{"formula": "alpha-gallium nitride", "case": "vacancy–O complex (V_N–O_N), charge state 0", "xc": "r2SCAN", "remark": "such values missed their lab check, which had only other elements", "initial-state Ga 2p binding-energy shift from the perfect crystal (one atom 1.0 Å from the defect's centre) [eV]": 0.32, "initial-state Ga 2p binding-energy shift from the perfect crystal (one atom 1.9 Å from the defect's centre) [eV]": 0.25, "initial-state Ga 2p binding-energy shift from the perfect crystal (mean over 2 atoms 2.5 Å from the defect's centre) [eV]": 0.35, "initial-state Ga 2p binding-energy shift from the perfect crystal (mean over 2 atoms 3.2 Å from the defect's centre) [eV]": 0.04, "initial-state Ga 2p binding-energy shift from the perfect crystal (one atom 3.4 Å from the defect's centre) [eV]": 0.25}
{"formula": "zinc-blende gallium arsenide", "sg": "F-43m, #216", "case": "F-for-As substitution (F_As), charge state 0", "xc": "r2SCAN", "remark": "such values missed their lab check, which had only other elements; one k-point can split like atoms by about 0.3 eV", "initial-state Ga 2p binding-energy shift from the perfect crystal (mean over 2 atoms 2.2 Å from the defect's centre) [eV]": 0.59, "initial-state Ga 2p binding-energy shift from the perfect crystal (mean over 2 atoms 2.5 Å from the defect's centre) [eV]": 0.30, "initial-state Ga 2p binding-energy shift from the perfect crystal (mean over 2 atoms 4.2 Å from the defect's centre) [eV]": -0.01, "initial-state Ga 2p binding-energy shift from the perfect crystal (mean over 2 atoms 5.3 Å from the defect's centre) [eV]": -0.19}
{"formula": "IGZO", "sg": "P2/m, #10", "case": "W-for-Ga substitution (W_Ga), Ga/Zn row ordering, q = +3", "xc": "r2SCAN", "remark": "such values missed their lab check, which had only other elements", "initial-state Ga 2p binding-energy shift from the perfect crystal (one atom 3.3 Å from the defect's centre) [eV]": 1.31, "initial-state Zn 2p binding-energy shift from the perfect crystal (mean over 2 atoms 3.4 Å from the defect's centre, the 3rd highest in value of 3 sorts there) [eV]": 1.21, "initial-state Zn 2p binding-energy shift from the perfect crystal (mean over 2 atoms 3.4 Å from the defect's centre, the 2nd highest in value of 3 sorts there) [eV]": 1.27, "initial-state Zn 2p binding-energy shift from the perfect crystal (mean over 2 atoms 3.4 Å from the defect's centre, the highest in value of 3 sorts there) [eV]": 1.35, "initial-state Ga 2p binding-energy shift from the perfect crystal (mean over 2 atoms 3.4 Å from the defect's centre) [eV]": 1.21, "initial-state In 3d binding-energy shift from the perfect crystal (one atom 3.7 Å from the defect's centre) [eV]": 0.99}
{"formula": "beta-gallium(III) oxide", "case": "N interstitial (N_i), charge state +3", "xc": "r2SCAN", "remark": "such values missed their lab check, which had only other elements; metastable, as the same atoms form a lower defect", "initial-state Ga 2p binding-energy shift from the perfect crystal (mean over 2 atoms 2.3 Å from the defect's centre) [eV]": 1.38, "initial-state Ga 2p binding-energy shift from the perfect crystal (one atom 2.7 Å from the defect's centre) [eV]": 1.66, "initial-state Ga 2p binding-energy shift from the perfect crystal (one atom 2.8 Å from the defect's centre) [eV]": 1.38, "initial-state Ga 2p binding-energy shift from the perfect crystal (mean over 2 atoms 3.0 Å from the defect's centre) [eV]": 1.29, "initial-state Ga 2p binding-energy shift from the perfect crystal (one atom 4.1 Å from the defect's centre) [eV]": 1.35}
{"formula": "CuAu-I ordered In0.5Ga0.5As", "case": "H–vacancy complex (H_i–V_In), q = -2, mostly random alloy modeled by alternating In/Ga (001) layers", "xc": "r2SCAN", "remark": "such values missed their lab check, which had only other elements; one k-point can split like atoms by about 0.3 eV", "initial-state Ga 2p binding-energy shift from the perfect crystal (mean over 2 atoms 4.6 Å from the defect's centre) [eV]": -0.56}